Simulation summary

At the AMSET without the carriers' screening of phonons (r²SCAN's bands fitted to HSE06's, with spin-orbit coupling) level, orthorhombic CuNbMoTe$_4$ [Pbcm] (temperature: 600, bands: hse06, carriers: holes, doping: 19) shows a rate at which polar phonons scatter holes in the pure crystal at 600 K of 14.5 per ps and a Seebeck coefficient with 10¹⁹ holes per cm³ at 600 K by AMSET of 363 μV/K.
According to AMSET without the carriers' screening of phonons (r²SCAN's bands fitted to HSE06's, with spin-orbit coupling), monoclinic Se$_2$S [C2] (temperature: 600, bands: hse06, carriers: holes, doping: 19) has a rate at which polar phonons scatter holes in the pure crystal at 600 K of 41.7 per ps and a Seebeck coefficient with 10¹⁹ holes per cm³ at 600 K by AMSET of 493 μV/K.
At the AMSET without the carriers' screening of phonons (r²SCAN's bands fitted to HSE06's, with spin-orbit coupling) level, monoclinic ordered Hg$_{0.25}$Zn$_{0.75}$Sb$_2$ [P2$_1$] (temperature: 600, bands: hse06, carriers: holes, doping: 19) shows a rate at which polar phonons scatter holes in the pure crystal at 600 K of 25.6 per ps and a Seebeck coefficient with 10¹⁹ holes per cm³ at 600 K by AMSET of 352 μV/K.
At the AMSET without the carriers' screening of phonons (r²SCAN's bands fitted to HSE06's, with spin-orbit coupling) level, rhombohedral As$_2$Te$_2$Se [R-3m] (temperature: 600, bands: hse06, carriers: holes, doping: 19) shows a rate at which polar phonons scatter holes in the pure crystal at 600 K of 78.3 per ps and a Seebeck coefficient with 10¹⁹ holes per cm³ at 600 K by AMSET of 412 μV/K.